First-principles data

Task: estimate the PBEsol+U result for NiSnF6 (R-3) (under 2.5 GPa).
Answer: magnetic moment 0.25 Bohr magnetons per atom

Q: What does PBEsol give for ordered Ba0.5Ca0.5S (R-3m)?
A: The mean atomic volume is 26.8 Å3/atom.

Task: estimate the HSE06 result for ordered SrSi1.5Ge0.5 (Pmm2).
Answer: electronic DOS in a window of about ±0.2 eV centered on the Fermi energy 0.289 states/eV per atom

Task: estimate the HSE06 result for Ta2ZnC (R-3m).
Answer: formation energy per atom -0.47 eV per atom